GGA-PBEsol run on Pt2Ga3 [P-3m1] finished: bulk modulus = 152 GPa
r²SCAN run on LaFeB [P4/nmm] finished: energy of formation = -0.23 eV per atom
r²SCAN run on wolframite InTaO4 [P2/c] finished: net moment = 0.00 μB per atom
r2SCAN+D4 run on MoAs₂O₇ [P2₁/c] finished: elongation of the equilibrium shape = 1.15, flatness of the equilibrium shape = 3.73, share of the equilibrium shape on its main form of face = 64 %, mean surface energy of the equilibrium shape = 0.31 J/m², formation energy of a 5 nm particle = -1.550 eV per atom, sphericity of the equilibrium shape = 0.66
r²SCAN run on LaHfN₂ [R3̄m] finished: energy of formation = -1.79 eV per atom
r²SCAN run on Fe₁₄ZnGe [Cmmm] finished: density = 7.99 g/cm³, energy above competing phases = 23 meV/atom, cohesive energy = 4.43 eV/atom, states at Fermi level = 0.47 per eV per atom
r²SCAN run on La₃Cu₃Bi₄ [I4̄3d] finished: volume = 25.6 Å³ per atom
OFR2 run on Fe3Si [Fm-3m] finished: largest atomic moment = 2.53 μB, magnetisation = 1.36 T, size of the spin polarisation at Fermi level = 11 %, lead of parallel spins over the best other order = 43 meV per magnetic atom [expt.: ordered moment 2.2 μB (DO3, for Fe, Fe [B] site, 8 Fe neighbours), saturation magnetisation 1.24 T]
r²SCAN run on Ruddlesden-Popper Ba₂SnO₄, (001)-oriented surface finished: surface energy = 0.55 J/m²
RPBE run on MnAl₂ [P4/mmm], (001)-oriented surface (remark: on (001), next to Al) finished: energy of H2's fragments side by side in RPBE = -0.54 eV
r2SCAN+rVV10 run on Sc₄C₃ [I4̄3d], (100)-oriented surface finished: semilocal electron affinity = 2.63 eV, semilocal ionisation energy = 3.06 eV
r²SCAN run on TmNi₃Ga₂ [P6/mmm] finished: shear modulus = 71 GPa, Young's modulus = 182 GPa